DFT results

## orthorhombic Br$_{2}$CuLi$_{4}$N (Immm)
r2SCAN meta-GGA results
electron effective mass: 0.40 m_e

## GaNbO4 (Cmcm)
vdW-DF-C09 results
remark: doubtful
electron effective mass: 0.82 m_e

## rhombohedral CaHfO$_{6}$Sb$_{2}$ (R3)
TM results
electron effective mass: 0.70 m_e

## trigonal As$_{3}$Ga$_{5}$InP$_{3}$ (P3m1)
WC results
electron effective mass: 0.05 m_e

## tetragonal As$_{3}$Be$_{4}$Rb (P4/mmm)
GAM results
remark: doubtful: the gap is so narrow that the bands may be inverted
electron effective mass: 0.42 m_e

## trigonal KRhSe$_{2}$ (P$\bar{3}$m1)
r2SCAN+D3(BJ)-ATM results
electron effective mass: 0.37 m_e

## monoclinic BaK$_{2}$S$_{2}$Se$_{2}$Sn (C2)
r2SCAN meta-GGA results
electron effective mass: 0.39 m_e

## triclinic Br$_{2}$ClSc (P1)
r2SCAN+D3(BJ) results
remark: doubtful
electron effective mass: 2.73 m_e